Computed values

Calculations on Rb2CuInCl6 (space group R-3m) with r2SCAN+rVV10 yield a volume of 26 A^3/atom.